Calculated properties

InGaZnO4 in the amorphous state, O atom (bonded to 1 Ga and 2 Zn; 1.71 Å from the defect) at interstitial H (charge -1; as a hydroxyl; nearest metals Ga at 2.4 Å, Ga at 2.4 Å, Zn at 2.6 Å, Zn at 3.1 Å and Zn at 3.1 Å); DFT (r2SCAN) (remark: such values missed their lab check; a learned potential made the glass; metals trap two of the electrons, and in HSE06 such forms are almost never as stable as charge +1; includes a lasting rearrangement of the glass); nuclear quadrupole coupling constant C_Q of ¹⁷O: 3.19 MHz; ηQ: 0.20